Computed values

Within r2SCAN, cubic RhCo₃ [Pm3̄m] is found to have a net magnetization of 1.71 μB per atom.
Within LDA, Ti2S3Te [P3m1] (+2% biaxial strain in the (0001) plane) is found to have a DOS within ~0.2 eV of EF of 0.668 states/eV per atom.
Within rev-vdW-DF2, monoclinic Ge₄SSe₂Te [Pm] (ordered Pm structure with 67% unlike-atom pairs) is found to have a cell parameter a of 4.486 angstrom, a unit cell dimension b of 3.915 angstrom, a lattice parameter c of 10.97 angstrom, a theoretical density of 5.241 g/cc and an average nearest-neighbour interatomic distance of 2.564 angstrom.
orthorhombic HfZrSi₂O₈ [Pmm2] was studied in LDA (remark: doubtful: it includes the strain energy of another functional's geometry), where its formation energy equals -3.09 eV per atom.